strontium indium nitride (Sr4In2N) (I4_1/amd)
functional: r²SCAN
magnetic moment per atom: 0.0 Bohr magnetons per atom

sodium palladium selenide (Na2PdSe2) (Cmc2_1)
functional: r2SCANh
magnetic moment per atom: 0.0 Bohr magnetons per atom

Fe2Ga3 intermetallic (P-3m1)
functional: revTPSS
magnetic moment per atom: 0.0 Bohr magnetons per atom

RhAl2 (Fm-3m)
functional: r²SCAN
magnetic moment per atom: 0.0 Bohr magnetons per atom

gadolinium palladium arsenide (GdPd3As2) (C2/m)
functional: r²SCAN
remark: the magnetic order is undecided
magnetic moment per atom: 0.0 Bohr magnetons per atom

MnGa intermetallic (R-3m)
functional: r²SCAN
magnetic moment per atom: 0.0 Bohr magnetons per atom

PuTl7 intermetallic (Fm-3m)
functional: r²SCAN
remark: the magnetic order is undecided
magnetic moment per atom: 0.7 Bohr magnetons per atom

BeIn2Se4 (I-4)
functional: r2SCAN+rVV10
magnetic moment per atom: 0.0 Bohr magnetons per atom